[HSE06] tetragonal Al5Ga2Ca2 in P4/mmm, tin substituting for gallium (Sn_Ga), sublattice concentration 1/8: density of states within about 0.4 eV of the Fermi energy = 0.283 states/eV per atom
[r²SCAN] tetragonal SnPt5Mg in P4/mmm: density of states within about 0.4 eV of the Fermi energy = 0.601 states/eV per atom
[mBEEF] MgCdSSe in P3m1, (11-20) surface, 6.3 Å film: EA = 3.6 eV
[GGA-PBEsol] triclinic V4SrO10 in P-1, sodium substituting for vanadium (Na_V) (site 2 of 4), sublattice concentration 1/8: M_tot per cell = 0.000 μB, largest local magnetic moment (spin contribution) = 0.618 μB
[r²SCAN] hexagonal ZnHf2C in P6_3/mmc, (10-10) slab, thickness t = 5.6 Å: density of states within about 0.2 eV of the Fermi energy = 0.749 states/eV per atom
[r²SCAN] monoclinic Ga2Si2O7 in C2/m, neutral silicon-on-gallium antisite (Si_Ga), 33-atom supercell: mean outward relaxation of the nearest neighbours around the defect = -0.245 Å, largest displacement of a host atom = 0.661 Å
[HSE06] tetragonal ZnTl2F4 in I4/mmm, (100) slab, thickness t = 8.2 Å: mean NN distance = 2.193 Å, vertical distance between the film's topmost and bottommost nuclei = 7.156 Å, shortest interatomic distance = 1.921 Å
[LDA] monoclinic Sn4Ni2Ca3 in C2/m, (010) slab, thickness t = 9.1 Å (remark: doubtful: it includes the strain energy of another functional's geometry): E_surf = 1.0 J/m²